According to PBE, CdZn2S3 [P3m1, No. 156] has a V/N of 22 A^3/atom.

According to PBE, a free-standing 2D crystal of cobalt dichloride (+1.5% uniaxial strain along the shortest lattice vector) has a conduction band minimum below the vacuum level of 5.9 eV.